DFT results

Calculations on ScAsS (101) (space group Pnma, orthorhombic) with r2SCAN yield a surface energy γ of 0.9 J m-2.
With r2SCAN, we obtain for LiLa4AlTiO10 (130) (space group Cmc21, orthorhombic) a surface energy γ of 1.0 J m-2.
Calculations on the (001) surface of LuTaOs4Sn2 (space group P4/mmm) with r2SCAN yield a surface energy γ of 2.3 J m-2.
Calculations on the (21-31) surface of Mn3VTe4 (space group P63/mmc) with r2SCAN+rVV10 (remark: perhaps lowered by a distortion) yield a surface energy γ of 0.7 J m-2.
Calculations on TiMoMnRu3Ga2 (001) (space group Cmme, orthorhombic) with PBEsol yield a surface energy γ of 2.6 J m-2.
With r2SCAN, we obtain for the (100) surface of CrGa (space group Pnma) a surface energy γ of 1.1 J m-2.
With r2SCAN+rVV10, we obtain for LiZn2ScS4 (10-16) (space group P3m1, trigonal) (remark: may be polar) a surface energy γ of 0.8 J m-2.
With r2SCAN, we obtain for WFe7C (103) (space group I-4m2, tetragonal) a surface energy γ of 2.6 J m-2.
Calculations on Cs2Cd3S6 (310) (space group C2/c, monoclinic) with r2SCAN+rVV10 yield a surface energy γ of 0.4 J m-2.
Calculations on the (110) surface of PbAl2O4 (space group Ama2) with r2SCAN yield a surface energy γ of 1.3 J m-2.
With r2SCAN, we obtain for CaB2O4 (012) (space group P21/c, monoclinic) (remark: perhaps lowered by a distortion) a surface energy γ of 1.0 J m-2.
Calculations on Al2W3N6 (11-20) (space group P63/mcm, hexagonal) with r2SCAN yield a surface energy γ of 2.9 J m-2.
Calculations on Ag2CuAsS4 (213) (space group I-42m, tetragonal) with r2SCAN+rVV10 (remark: may be polar) yield a surface energy γ of 0.5 J m-2.
With r2SCAN, we obtain for the (110) surface of HfTi2Cr3Ge3 (space group Pnma) a surface energy γ of 2.0 J m-2.
Calculations on Pt2Al3Si (221) (space group Pn-3m, cubic) with PBEsol yield a surface energy γ of 1.5 J m-2.
With r2SCAN, we obtain for the (100) surface of Be2CO4 (space group I-42d) a surface energy γ of 1.0 J m-2.
With r2SCAN+U, we obtain for CdFe2SnO6 (001) (space group Pbcm, orthorhombic) (remark: may be polar) a surface energy γ of 1.4 J m-2.
With r2SCAN, we obtain for Ta6Ni7Sn7 (01-12) (space group R3, rhombohedral) (spin polarization neglected) a surface energy γ of 1.9 J m-2.
With r2SCAN, we obtain for LiLa3HfTiO9 (10-3) (space group P21/c, monoclinic) a surface energy γ of 1.2 J m-2.
With r2SCAN, we obtain for the (01-15) surface of LuTaRu4Sn2 (space group R-3m) a surface energy γ of 2.2 J m-2.
With r2SCAN+D4, we obtain for the (10-10) surface of TiHg2 (space group P6/mmm) a surface energy γ of 0.9 J m-2.
With r2SCAN, we obtain for the (010) surface of NiSnSb2 (space group Immm) (no spin) a surface energy γ of 0.6 J m-2.
Calculations on Mn2TiSi (110) (space group Fm-3m, cubic) with r2SCAN yield a surface energy γ of 2.0 J m-2.
Calculations on VFe (105) (space group I4/mcm, tetragonal) with PBEsol yield a surface energy γ of 2.7 J m-2.